Simulation summary

According to r2SCAN ΔSCF, Y on Zr's site next to interstitial H in HfZrO4 in Pc (polar orthorhombic phase, Hf and Zr in alternate (001) planes, charge -2, atom: O with 2 Hf at 2.06 to 2.32 Å, 1 Zr at 2.21 Å, 1 Y at 2.22 Å and 3 O at 2.41 to 2.59 Å, 2.2 Å from the defect) (remark: such values missed their lab check) has a core-level O 1s binding-energy shift (relative to the same site in the perfect crystal) of -0.47 eV, a core-level O 1s binding-energy shift (relative to the mean over O's sites in the perfect crystal) of -0.69 eV, an initial-state part of the O 1s shift (relative to the same site in the perfect crystal) of -0.50 eV and a final-state (screening) part of the O 1s shift (relative to the same site in the perfect crystal) of 0.03 eV.
According to PBEsol ΔSCF on HSE06 geometries, an O atom (bonded to 1 O at 1.46 Å and 2 Hf at 2.19 to 2.32 Å; 2.7 Å from the defect's centre; 3.9 Å into the amorphous HfO2 from the interface) at interstitial O (charge 0; 2.8 Å into the amorphous HfO2 from the interface) in a stack of bilayer of a-HfO2 on top of a-In3GaZn2O8 (remark: atoms' shifts narrowly missed their lab check; one small model of the interface; includes a wider rearrangement of the stack; atoms move off their sites; a final state kept from drawing electrons into an empty level) has a core-level O 1s binding-energy shift (relative to the mean line inside the amorphous HfO2 without the defect) of 2.18 eV, an initial-state part of the O 1s shift (relative to the mean line inside the amorphous HfO2 without the defect) of 2.17 eV and a final-state (screening) part of the O 1s shift (relative to the mean line inside the amorphous HfO2 without the defect) of 0.01 eV.
According to PBEsol ΔSCF on r2SCAN geometries, substitutional scandium on the aluminum site in rhombohedral LaAlO3 (charge 0, atom: O with 1 Al at 1.84 Å, 1 Sc at 2.03 Å and 4 La at 2.49 to 2.97 Å, 2.0 Å from the defect) (remark: such values missed their lab check) has a core-level O 1s binding-energy shift (relative to the perfect crystal) of -0.14 eV.
At the HSE06 ΔSCF on r2SCAN geometries level, an O atom (neighbours Zn at 1.97 Å (which has 4 O), In at 2.07 Å (6 O), Zn at 2.08 Å (4 O), In at 2.31 Å (6 O)) in amorphous In-Zn mixed oxide with a molar In-to-Zn ratio of 1:1 (quenched sample no. 5, free of defects) (remark: not checked against measurements; a learned potential made the glass) shows a core-level O 1s binding-energy shift (relative to its element's mean in the defect-free film) of -0.03 eV.
At the HSE06 ΔSCF on r2SCAN geometries level, an O atom (neighbours In at 2.02 Å (which has 5 O), In at 2.08 Å (5 O), In at 2.12 Å (6 O)) in amorphous mixed oxide of indium, gallium and zinc in the atomic proportions 10:1:1 (quenched sample no. 7, free of defects) (remark: not checked against measurements; a learned potential made the glass) shows a core-level O 1s binding-energy shift (relative to its element's mean in the defect-free film) of -0.63 eV.
According to LAK ΔSCF on r2SCAN geometries, an O atom (of a hydroxyl; neighbours Zn at 2.06 Å (which has 4 O), In at 2.08 Å (5 O), Zn at 2.14 Å (5 O); H at 1.037 Å; 1.04 Å from the defect) at interstitial H (charge +1; as a hydroxyl; nearest metals In at 2.4 Å, Zn at 2.4 Å, Zn at 2.5 Å, Zn at 2.6 Å and Zn at 2.7 Å) in amorphous mixed oxide of indium, gallium and zinc in the atomic proportions 2:1:3 (remark: a learned potential made the glass; without the cell's charged background, about 0.2 eV higher per unit of positive charge) has a core-level O 1s binding-energy shift (relative to its element's mean in the defect-free film) of 1.15 eV.
At the HSE06 ΔSCF on r2SCAN geometries level, an O atom (neighbours In at 2.10 Å (which has 5 O), In at 2.14 Å (5 O), In at 2.19 Å (5 O); 3.18 Å from the defect) at an O vacancy (charge +2; the missing O was bonded to 3 In; nearest metals In at 2.3 Å, In at 2.5 Å, In at 3.2 Å, In at 3.6 Å and In at 3.7 Å) in amorphous In-Zn mixed oxide with a molar In-to-Zn ratio of 5:1 (remark: not checked against measurements; a learned potential made the glass; includes a lasting rearrangement of the glass; without the cell's charged background, about 0.2 eV higher per unit of positive charge) shows a core-level O 1s binding-energy shift (relative to its element's mean in the defect-free film) of -0.02 eV.
At the LAK ΔSCF on r2SCAN geometries level, an O atom (bonded to 1 Si at 1.64 Å and 2 W at 2.07 to 2.20 Å; 2.5 Å from the defect's centre; 1.6 Å into the amorphous SiO2 from the electrode's outer plane) at a W vacancy (in the electrode's outer plane) in a stack of a-SiO2 between two W(110) contacts (1.8 extra O/nm²) (remark: atoms' shifts narrowly missed their lab check; one small model of the interface; the stack has a lower, rebuilt form; the shift's zero is unsure by a few tenths of an eV) shows a core-level O 1s binding-energy shift (relative to the mean line 3 to 5.5 Å from the metal in the amorphous SiO2 without the defect) of -1.25 eV.
At the r2SCAN ΔSCF level, an O atom (bonded to 1 Mg at 1.92 Å, 1 Hf at 1.95 Å and 1 Ti at 1.96 Å; bonded to the added Mg; 2.0 Å into the monoclinic HfO2(010) from the electrode's outer plane) at Mg on Hf's site (3.2 Å into the monoclinic HfO2(010) from the electrode's outer plane) in a stack of TiN(001)/HfO2(010)/TiN(001) heterostructure with HfO2 in the monoclinic phase (remark: atoms' shifts narrowly missed their lab check; one small model of the interface; the stack has a lower, rebuilt form) shows a core-level O 1s binding-energy shift (relative to the same atom without the defect) of -0.78 eV.
According to HSE06 ΔSCF, an O atom (bonded to 2 Si at 1.63 to 1.64 Å with an angle of 140°; 4.7 Å from the defect's centre; 5.3 Å into the amorphous SiO2 from the interface) at an O vacancy (charge 0; 4.3 Å into the amorphous SiO2 from the interface) in a stack of SiO2-on-GaN heterostructure with (1-100) substrate orientation (remark: atoms' shifts narrowly missed their lab check; one small model of the interface) has a core-level O 1s binding-energy shift (relative to the mean line inside the amorphous SiO2 without the defect) of -0.12 eV.
According to r2SCAN ΔSCF, the O atom (of those within 4 Å) whose 1s level changes most at an O vacancy holding one H (charge -1; with two electrons trapped on metals) in amorphous mixed oxide of indium, gallium and zinc in the atomic proportions 1:3:6 (remark: not checked against measurements; a learned potential made the glass; without the cell's charged background, about 0.2 eV higher per unit of positive charge; some sites may ionize in a larger cell; some sites aren't minima in HSE06; some sites include a lasting rearrangement of the glass; most sites are probably less stable than at charge +1) has a core-level O 1s binding-energy shift (relative to its element's mean in the defect-free film, mean over 31 sites) of -0.45 eV, a core-level O 1s binding-energy shift (relative to its element's mean in the defect-free film, lowest of 31 sites) of -1.27 eV, a core-level O 1s binding-energy shift (relative to its element's mean in the defect-free film, highest of 31 sites) of 0.18 eV, a core-level O 1s binding-energy shift (relative to its element's mean in the defect-free film, mean over the 4 sites where it's bonded to 2 Ga and 1 Zn) of 0.03 eV, a core-level O 1s binding-energy shift (relative to its element's mean in the defect-free film, mean over the 6 sites where it's bonded to 1 Ga and 2 Zn) of -0.47 eV and a core-level O 1s binding-energy shift (relative to its element's mean in the defect-free film, mean over the 3 sites where it's bonded to 1 Ga and 3 Zn) of -0.22 eV.
According to HSE06 ΔSCF on r2SCAN geometries, an O atom (neighbours Zn at 1.97 Å (which has 5 O), Ga at 1.98 Å (5 O), In at 2.24 Å (5 O), In at 2.41 Å (5 O)) in amorphous In-Ga-Zn oxide (In:Ga:Zn = 2:3:1) (defect-free, quenched sample 4) (remark: not checked against measurements; a learned potential made the glass) has a core-level O 1s binding-energy shift (relative to its element's mean in the defect-free film) of -0.64 eV.